Computed values

Compound; Space group; Method; Shear elastic modulus [GPa]; Young's modulus [GPa]; Negative ratio of transverse to axial strain; D_calc [g cm⁻³]; Incompressibility K [GPa]; Elastic anisotropy (universal index); observed
tetragonal Ag3SrGe; P4/nmm, tetragonal; DFT-r2SCAN; 22.3; 59.7; 0.34; 7.21; 61.3; 0.53; -
trigonal AlFeCu2O4; P-3m1, trigonal; r2SCAN+U; 67.3; 179; 0.33; 5.35; 162; 2.4; -
FeNi2; C2/m; DFT-r2SCAN; 87.7; 230; 0.31; 8.71; 199; 1.3; FeNi2 (awaruite, Pm-3m): density = 8.1 g/cm³ (natural mineral, specific gravity, minor Co, S and SiO2)
trigonal Zr2HfC3; P-3m1, trigonal; DFT-r2SCAN; 179; 428; 0.20; 8.53; 235; 0.01; -
monoclinic Ni2Ba2Ge2N; C2/m, monoclinic; DFT-r2SCAN; 23.8; 62.6; 0.31; 6.06; 54.4; 0.66; -
rhombohedral Pt3CuO8; R-3m, rhombohedral; r2SCAN+rVV10; 45.2; 115; 0.28; 9.33; 55.0; 7.4; -
monoclinic Zr3Te4; C2/m, monoclinic; r2SCAN+rVV10; 37.2; 93.7; 0.26; 6.83; 64.8; 0.72; -
monoclinic CrPSeS3; C2/m, monoclinic; r2SCAN+rVV10; 19.9; 49.0; 0.23; 3.35; 24.2; 3.5; -